r2SCAN+rVV10 run on Al2Te2Se in No. 44, (1 3 0) slab finished: ionization potential = 5.98 eV
r2SCAN+rVV10 run on ruarsite (RuAsS) in P21/c, (100) surface finished: ionization potential = 5.46 eV
r2SCAN meta-GGA run on KNaLaNbO5 in No. 129, (0 0 1) slab finished: ionization potential = 4.56 eV
r2SCAN+D4 run on PtCr2O8 in No. 12, (0 0 1) slab, spin-unpolarized finished: ionization potential = 8.07 eV
r2SCAN meta-GGA run on CaMo5O8 in No. 14, (0 1 1) slab finished: ionization potential = 3.75 eV
r2SCAN meta-GGA run on Ag2Zn(CO3)2 in No. 148, (01-18) slab finished: ionization potential = 5.62 eV
r2SCAN meta-GGA run on LiGdMo2O8 in No. 13, (1 0 0) slab finished: ionization potential = 7.52 eV
r2SCAN+rVV10 run on TeF4 in P212121, (103) surface finished: ionization potential = 8.44 eV